Al-doped (10-12)[1-210] symmetric tilt GB in hcp Ru, areal solute density 1/0.69 nm⁻² by RPBE (remark: the same calculation in r2SCAN missed its lab check) → ΔE_seg for the most stable segregation site, bulk Ru substitutional reference (negative = attractive) -0.54 eV